| Compound | System | Functional | Remark | Result |
|---|---|---|---|---|
| 4H-SiC | gallium-for-silicon substitution adjacent to a phosphorus-for-carbon substitution (GaSi–PC), 4H structure, net charge 0, at the C position with 4 Si atoms 1.89 Å away and the Si position with 4 C atoms 1.89 to 1.90 Å away | r2SCAN | such values missed their lab check | initial-state C 1s BE shift vs. the perfect crystal (avg. of 2 atoms, 2.4 Å from defect center) -0.42 eV; initial-state C 1s core-level binding energy shift relative to the pristine crystal for an atom 2.5 Å from the defect center -0.38 eV; initial-state ΔEB(Si 2p) w.r.t. perfect crystal (avg. of 2 atoms at r = 2.7 Å from defect center, lower-valued of 2 site types at this r) 0.00 eV; initial-state ΔEB(Si 2p) w.r.t. perfect crystal (one atom at r = 2.7 Å from defect center, higher-valued of 2 site types at this r) 0.06 eV; initial-state Si 2p BE shift vs. the perfect crystal (avg. of 2 atoms, 3.2 Å from defect center) -0.11 eV; initial-state Si 2p BE shift vs. the perfect crystal (avg. of 2 atoms, 3.6 Å from defect center) -0.17 eV |
| diamond (C) | substitutional sulfur adjacent to a single vacancy (SC–VC), charge state -2 | r2SCAN | such values missed their lab check; one k-point can split like atoms by about 0.3 eV | initial-state C 1s BE shift vs. the perfect crystal (avg. of 6 atoms, 2.0 Å from defect center) -2.89 eV; initial-state C 1s BE shift vs. the perfect crystal (avg. of 11 atoms, 2.7 Å from defect center) -1.67 eV |